r²SCAN+rVV10 run on monoclinic sodium cadmium uranium selenide Na2CdUSe4 [P2/m] finished: avg. Bader charge (Na) = 0.86 e, avg. Bader charge (Cd) = 0.90 e, avg. Bader charge (U) = 2.00 e, avg. Bader charge (Se) = -1.15 e
r2SCAN run on tetragonal intermetallic Sr2Zn4AlSn3 [P-4m2] finished: avg. Bader charge (Sr) = 1.38 e, avg. Bader charge (Zn) = -0.26 e, avg. Bader charge (Al) = 0.29 e, avg. Bader charge (Sn) = -0.67 e
r2SCAN run on tetragonal yttrium ruthenium aluminum boride YRu2Al2B [P4/mmm] finished: avg. Bader charge (Y) = 1.73 e, avg. Bader charge (Ru) = -1.66 e, avg. Bader charge (Al) = 1.02 e, avg. Bader charge (B) = -0.43 e
r²SCAN+rVV10 run on Bi2Po2Se [R-3m] finished: avg. Bader charge (Bi) = 0.75 e, avg. Bader charge (Po) = -0.32 e, avg. Bader charge (Se) = -0.86 e
r²SCAN+rVV10 run on PbS [Cmcm] finished: avg. Bader charge (Pb) = 1.02 e, avg. Bader charge (S) = -1.02 e
r²SCAN+rVV10 run on monoclinic C9H13NOS2 [P2_1/m] finished: avg. Bader charge (C) = 0.19 e, avg. Bader charge (H) = 0.03 e, avg. Bader charge (O) = -1.20 e, avg. Bader charge (N) = -1.26 e, avg. Bader charge (S) = 0.17 e
r2SCAN run on orthorhombic ordered Hf2.5Ti2.5Ge3 [Amm2] finished: avg. Bader charge (Hf) = 1.13 e, avg. Bader charge (Ti) = 1.10 e, avg. Bader charge (Ge) = -1.86 e
r2SCAN run on triclinic B2Cd2O5 [P-1] finished: avg. Bader charge (Cd) = 1.40 e, avg. Bader charge (B) = 2.42 e, avg. Bader charge (O) = -1.53 e
r²SCAN+U run on Mn3O5 [P-1] finished: avg. Bader charge (Mn) = 1.89 e, avg. Bader charge (O) = -1.14 e
r²SCAN+rVV10 run on orthorhombic Ba2FeSbSe5 [Pnma] finished: avg. Bader charge (Ba) = 1.48 e, avg. Bader charge (Fe) = 0.97 e, avg. Bader charge (Sb) = 1.01 e, avg. Bader charge (Se) = -0.99 e
r2SCAN run on CsRb6KO [P1] finished: avg. Bader charge (Cs) = 0.30 e, avg. Bader charge (Rb) = 0.36 e, avg. Bader charge (K) = -0.95 e, avg. Bader charge (O) = -1.53 e
r2SCAN run on orthorhombic intermetallic MnNi2Rh3 [Cmmm] finished: avg. Bader charge (Mn) = 0.86 e, avg. Bader charge (Ni) = 0.13 e, avg. Bader charge (Rh) = -0.37 e